{"compound": "triclinic C16H13N3O6S", "space_group": "P-1", "method": "r2SCAN+rVV10", "electrons per atom (filled shells, N 2p)": 3.0, "band centre from the valence band top (filled shells, N 2p) [eV]": -5.75, "electrons per atom (filled shells, S 3p)": 1.4, "band centre from the valence band top (filled shells, S 3p) [eV]": -6.81}
{"compound": "CaY3Sb4", "space_group": "P2/c", "method": "r2SCAN+rVV10", "electrons per atom (filled shells, Y 4d)": 2.0, "electrons per atom (filled shells, Sb 5s)": 1.6, "band centre from the Fermi level (filled shells, Sb 5s) [eV]": -8.41, "electrons per atom (filled shells, Sb 5p)": 4.1, "band centre from the Fermi level (filled shells, Sb 5p) [eV]": -1.50}
{"compound": "triclinic C20H18N4NiO6", "space_group": "P-1", "method": "r2SCAN+rVV10", "electrons per atom (filled shells, C 2p)": 2.7, "band centre from the valence band top (filled shells, C 2p) [eV]": -4.99, "electrons per atom (filled shells, O 2p)": 4.8, "band centre from the valence band top (filled shells, O 2p) [eV]": -3.95}
{"compound": "Ba2YTiO6", "space_group": "Fm-3m", "method": "r2SCAN", "electrons per atom (filled shells, Ba 5p)": 5.9, "band centre from the Fermi level (filled shells, Ba 5p) [eV]": -10.63, "electrons per atom (filled shells, Y 4d)": 1.3, "band centre from the Fermi level (filled shells, Y 4d) [eV]": -2.23, "electrons per atom (filled shells, Ti 3d)": 1.9, "band centre from the Fermi level (filled shells, Ti 3d) [eV]": -2.66}
{"compound": "monoclinic Cu5Ge2Se7", "space_group": "C2", "method": "r2SCAN", "electrons per atom (filled shells, Cu 3d)": 9.7, "band centre from the Fermi level (filled shells, Cu 3d) [eV]": -2.17, "electrons per atom (filled shells, Ge 4s)": 1.4, "band centre from the Fermi level (filled shells, Ge 4s) [eV]": -9.80, "electrons per atom (filled shells, Ge 4p)": 2.2, "electrons per atom (filled shells, Se 4p)": 4.6}
{"compound": "MgCu4Sn-type LaMgNi4", "method": "r2SCAN", "electrons per atom (filled shells, La 5d)": 3.1, "band centre from the Fermi level (filled shells, La 5d) [eV]": -2.61, "electrons per atom (filled shells, La 4f)": 0.3, "band centre from the Fermi level (filled shells, La 4f) [eV]": -1.67, "electrons per atom (filled shells, Ni 3d)": 8.9, "band centre from the Fermi level (filled shells, Ni 3d) [eV]": -1.66}
{"compound": "monoclinic Sr2In2Ge3", "space_group": "C2/m", "method": "r2SCAN", "electrons per atom (filled shells, In 5s)": 1.1, "band centre from the Fermi level (filled shells, In 5s) [eV]": -5.77, "electrons per atom (filled shells, In 5p)": 1.9, "band centre from the Fermi level (filled shells, In 5p) [eV]": -3.61, "electrons per atom (filled shells, Ge 4s)": 1.5, "band centre from the Fermi level (filled shells, Ge 4s) [eV]": -7.89}
{"compound": "TlPb2YBr8", "space_group": "P2/m", "method": "r2SCAN+rVV10", "electrons per atom (filled shells, Y 4d)": 1.6, "electrons per atom (filled shells, Br 4p)": 5.4, "band centre from the valence band top (filled shells, Br 4p) [eV]": -1.97}